Calculated properties

Crystal  Symmetry  Theory  Result
trigonal Na6Mn3Cl14  P3  hybrid DFT (HSE06)  largest absolute integrated magnetization in any Mn atomic sphere 4.33 μ_B
trigonal ScPd3In2  P-3m1  DFT (r2SCAN)  ε″ (interband, 3 eV) 11; ε″ (interband, 5 eV) 8.5
hexagonal Rb6OsP4  P63mc  r²SCAN+rVV10  Os-projected spin moment magnitude from a calculation with spin-orbit coupling 0.52 μ_B
orthorhombic LaGeBi  Cmcm  r²SCAN+rVV10  average imaginary part of the interband relative permittivity (800–2500 nm) 25
monoclinic V4WMn  P2/m  DFT (r2SCAN)  formation energy -0.06 eV atom⁻¹
orthorhombic MgHf2O5  Cmcm  DFT (r2SCAN)  Hf quadrupolar coupling constant CQ (absolute value) 776 MHz; highest ν_NQR(Hf) 158 MHz
monoclinic MnRhTe4  P2/m  r²SCAN+rVV10  N(EF) with SOC 0.32 per eV per atom
monoclinic ScHf2ZrAs4  P2/m  DFT (r2SCAN)  ε″ (interband, 0.5 eV) 31; ε″ (interband, 0.75 eV) 12; ε″ (interband, 1 eV) 8.8; ε″ (interband, 1.25 eV) 7.8; ε″ (interband, 1.5 eV) 7.2; ε″ (interband, 2 eV) 9.0
triclinic C11H20Cl3GaN2  P-1  hybrid DFT (HSE06)  computed Eg 5.22 eV
monoclinic Sn6As2Se3S  C2/m  r²SCAN+rVV10  Sn 5s partial density of states at the Fermi level per eV per Sn atom 0.18; Sn 5p partial density of states at the Fermi level per eV per Sn atom 0.19; As 4s partial density of states at the Fermi level per eV per As atom 0.024; As 4p partial density of states at the Fermi level per eV per As atom 0.48; Se 4p partial density of states at the Fermi level per eV per Se atom 0.34; S 3p partial density of states at the Fermi level per eV per S atom 0.15
BaPd3As  P4/nmm  DFT (r2SCAN)  mean Bader charge on barium atoms 1.32 e; mean Bader charge on palladium atoms -0.33 e; mean Bader charge on arsenic atoms -0.32 e
InAl2N3  Cmc21  DFT (r2SCAN)  principal component of the electric field gradient at the indium site 3.92 ×10²¹ V/m²; η of the EFG at In 0.35; In quadrupolar coupling constant CQ (absolute value) 73.2 MHz; highest ν_NQR(In) 12.1 MHz; principal component of the electric field gradient at the aluminum site 0.28 ×10²¹ V/m²; η of the EFG at Al 0.41